First-principles data

crystal & space group & functional & calculated density [g/cm3] & average nearest-neighbour interatomic distance [Å] & unit cell dimension a [Å] & unit-cell parameter c [Å] & mean bond length between the Sn site and its 5 nearest neighbours [Å] \\
\hline
NbSnC2 & P-3m1 & GGA-PBEsol & 6.829 & 2.104 & 3.642 & 9.975 & 2.304 \\